Compound & Symmetry & System & Theory & Remark & Result \\
\hline
Sc₂HfGa₅ & I4mm & neutral Sc vacancy defect, 64-atom supercell, elemental reference states & HSE06 & doubtful: it includes the strain energy of another functional's geometry & defect formation enthalpy ΔH_f 2.32 eV \\
rhombohedral BiAlO₃ & - & substitutional P on the Al site, x_P = 7.14% & vdW-DF-cx & - & theoretical widest DOS gap near the Fermi level E_F 2.556 eV; theoretical ε(lowest unoccupied) − ε(highest occupied) 0.000 eV \\
ScAu3 & Pmmn & (100) surface, 9.6 Å film & HSE03 & - & theoretical band-gap energy 0.00 eV \\
(010) Au₃InAl surface & P2₁/m & 8.5-Å-thick slab & v2-sregTM & - & vacuum work function 4.50 eV \\
Hf3Ta3NbC7 & I4mm & P substituting for C (site 1 of 7), 14.3% P & r2SCAN & - & unit-cell parameter a 3.223 angstrom; cell parameter along the c axis 34.34 angstrom; mean dopant–neighbour distance over the 6 closest atoms 2.652 angstrom; relative variation of the volume per atom 9.217 % \\
MgV2O5 & Cmcm & - & CHGNet 0.3.0 (machine-learned potential) & - & cell volume per atom 13.3 Å3/atom \\
Ta5Pt & Cmmm & (010) surface, 20.2 Å film & PBEsol & - & vacuum work function 4.74 eV \\
Zn₂Ga₃Al₃ & Immm & - & r2SCAN & - & unit-cell parameter a 3.939 angstrom; b lattice parameter 3.943 angstrom; cell parameter along the c axis 16.51 angstrom; theoretical density 5.449 g cm⁻³; mean distance to the closest neighbouring atom 2.787 angstrom; smallest interatomic separation 2.787 angstrom \\
(100) CaRh₂Al₂ surface & P4/mbm & 11.1-Å-thick slab & PET-MAD-S 1.6 (machine-learned potential) & - & γ_surf 1.90 J/m² \\
WRu₂Zn & Fm3̄m & - & PBEsol+DMFT & - & long-time d-shell moment in the paramagnet (maximum over sites) 0.000 μB; max. d-shell μ_inst 1.463 μB; quasiparticle mass renormalization 1.067 \\
LiCO₂ & P2₁/c & - & DD-RSH-CAM & - & theoretical widest DOS gap near the Fermi level E_F 9.007 eV; theoretical ε(lowest unoccupied) − ε(highest occupied) 9.007 eV \\
Li₂Cu₂TeO₆ & C2/m & - & optB86b-vdW & - & maximum spin magnetic moment on a single atom 0.533 μB \\
carbon nitride imide (HC₂N₃) & - & - & PBEsol & - & theoretical band-gap energy 4.28 eV \\
La2Au4Ga3Si & C222 & Cu substituting for Au (site 1 of 3), 1 in 12 & r2SCAN & - & ΔE_sub 0.65 eV \\
V₂Co₂Zn & P4/mbm & neutral Co vacancy defect, 30-atom supercell, elemental reference states & PBEsol & - & defect formation enthalpy ΔH_f 1.51 eV \\
ZrAuCu4 & F-43m & neutral Cu-on-Au antisite, 24-atom cell, from the pure elements & HSE06 & doubtful: it includes the strain energy of another functional's geometry & defect formation enthalpy ΔH_f 0.98 eV \\
AuAg₄In & - & (100) slab, slab thickness of about 13 Å, surface indexed in the ordered cell & PBEsol & - & DOS near E_F (about ±0.2 eV) 0.282 states/eV per atom \\
Nb2Pd9Zn & P4/mmm & neutral Pd-on-Nb antisite, 24-atom cell & HISS & doubtful: the average over energy may be far from the value at the Fermi level itself, and can even change the other way & DOS near E_F (about ±0.4 eV) 0.311 states/eV per atom \\
Fe₆IrSn & C2/m & - & MACE-MPA-0 (machine-learned potential) & - & cell volume per atom 13.3 Å3/atom \\
(0001) VRh₃ surface & P6₃/mmc & 10.7-Å-thick slab & HSE06 & doubtful: it includes the strain energy of another functional's geometry & γ_surf 2.59 J/m² \\
Ta₂NbWRu₂ & Cmmm & neutral Ta vacancy defect, 24-atom supercell, elemental reference states & MACE-MPA-0 (machine-learned potential) & - & defect formation enthalpy ΔH_f 3.06 eV \\
In₂Ga₂S₅Se & C2 & neutral S vacancy defect (site 2 of 3), 30-atom supercell, elemental reference states & SevenNet-l3i5 (machine-learned potential) & - & defect formation enthalpy ΔH_f 0.91 eV \\
CaZrIr2Al & I-4m2 & (100) surface, 6.3 Å film & r²SCAN+SOC & - & vacuum work function 3.71 eV \\
strontium aluminum niobate & I4/m & neutral Al vacancy defect, 40-atom supercell, elemental reference states & r2SCAN & doubtful: it includes the strain energy of another functional's geometry & defect formation enthalpy ΔH_f 13.67 eV \\
Cu₂HgSnS₂Se₂ & P1 & - & r2SCAN & - & cell volume per atom 23.0 Å3/atom \\
SrCa7Ni4 & P1 & - & PBEsol & - & E_form -0.09 eV atom⁻¹ \\
Rh8Pt3 & C2/m & - & MS1 & - & DOS near E_F (about ±0.4 eV) 1.373 states/eV per atom \\
CaSc₂Zn₉ & C2/m & substitutional Al on the Zn site (site 2 of 3), 1-in-27 replacement & HSE06 & - & ΔE_sub 0.01 eV \\
TaVMn₂Ir₂Al₂ & P4̄m2 & neutral Mn on the vanadium site, periodic cell with 32 atoms & r2SCAN & doubtful & DOS near E_F (about ±0.4 eV) 0.189 states/eV per atom; spin polarization around the Fermi energy 56.62 %; net μ_spin per cell 1.98 μB; maximum spin magnetic moment on a single atom 3.338 μB \\
SbSe & C2/m & 2D slab, thickness 1 layer & r²SCAN+D3(BJ) & - & DOS near E_F (about ±0.2 eV) 0.016 states/eV per atom \\
Y₃Rh₂AuIn₃ & P6̄2m & substitutional Cd on the In site, x_Cd = 16.7% & r2SCAN & - & DOS near E_F (about ±0.4 eV) 0.572 states/eV per atom \\
Ag₃VS₃Se & R3m & substitutional Mg on the Ag site, 1-in-12 replacement & HSE06 & - & ΔE_sub -2.38 eV \\